{"formula": "orthorhombic Hf4Ti2SiGe3", "sg": "Amm2, #38", "xc": "LDA", "remark": "doubtful: it includes the strain energy of another functional's geometry", "enthalpy of mixing ΔH_mix from the P4/mbm end members Hf2TiSi2 and Hf2TiGe2 [meV/atom]": 0.583}